When a slab of platinum on palladium (111) subjected to −2 percent strain is calculated with VASP (RPBE), the lowest exchange energy with the second layer is 0.05 eV, the height of OH above the scaling line is 0.30 eV, the overpotential of oxygen reduction is 0.501 V and the overpotential of hydrogen evolution is 0.18 V.
We ran a learned potential, on slabs that it relaxed and DFT didn't on ordered Cd₀.₇₅Zn₀.₂₅ (P6₃/mmc, No. 194) (face: (0 0 1)) and found that its mean surface energy of the equilibrium shape, from slabs that a learned potential relaxed and DFT didn't is 0.69 J/m², its share of the equilibrium shape on its main form of face, from slabs that a learned potential relaxed and DFT didn't is 34 %, its flatness of the equilibrium shape, from slabs that a learned potential relaxed and DFT didn't is 1.4, its elongation of the equilibrium shape, from slabs that a learned potential relaxed and DFT didn't is 1, its sphericity of the equilibrium shape, from slabs that a learned potential relaxed and DFT didn't is 0.90 and its share of the equilibrium shape on {001}, from slabs that a learned potential relaxed and DFT didn't is 33 %.
We ran r2SCAN+rVV10 on ilmenite sodium bismuthate (R-3, No. 148) and found that its density is 6.61 g/cm³, its energy above competing phases is -11 meV/atom and its cohesive energy is 3.77 eV/atom. Measurements on it find a density of 6.5 g/cm³ (given as relative density).
We ran DFT (r2SCAN) on α-zinc pyrovanadate (C2/c, No. 15) and found that its density is 3.95 g/cm³, its energy above competing phases is -20 meV/atom and its cohesive energy is 5.17 eV/atom.
When GaP with 1.2×10¹⁶ cm⁻³ Mg at +0.45% strain is calculated with VASP (r2SCAN) (remark: the next with an even envelope), the splitting to the next level is 26.0 meV.
We ran DFT (r2SCAN) on ScZrCN (P4/nmm, No. 129) and found that its energy of formation is -1.55 eV per atom.
When Mg₄Rh₃PtGa (I4mm, No. 107) is calculated with DFT (r2SCAN), the density is 8.11 g/cm³, the energy above competing phases is 28 meV/atom, the cohesive energy is 4.18 eV/atom and the states at Fermi level is 0.21 per eV per atom.
When NaGaP₂S₆ (P312, No. 149) is calculated with optB86b-vdW, the density is 2.67 g/cm³ and the energy above competing phases is 17 meV/atom.
When Si with 4×10¹⁴ cm⁻³ B at +0.32% strain is calculated with VASP (PBEsol), the binding energy is 36.0 meV, the rms radius is 2.96 nm and the freeze-out temperature is 62.0 K.
We ran DFT (r2SCAN) on Li₂Al₃TaO₈ (R-3m, No. 166) and found that its volume is 9.7 Å³ per atom.
We ran DD-RSH-CAM on Be3Te2Se (Cmc21) and found that its theoretical band gap by DD-RSH-CAM is 3.48 eV.
We ran VASP (PBEsol) on 4H-SiC, doped with 10^17 cm⁻³ Ga, grown at 1700 °C with anion share 1 and found that its log10 of the holes per cm³ is 16.73, its acceptor level is 0.160 eV and its supersaturation is -0.964 eV.